DFT results

crystal  symmetry  case  theory  ionization energy [eV]
BaNb8O14  Pbam  (110) surface, ending in half a plane of Ba2O2 over Nb, from the bulk band edges  r²SCAN  3.6
CuAu-ordered GaAlN2  P-4m2  (112) surface, ending in GaAlN2 over GaAlN2, from the bulk band edges  HSE06  6.7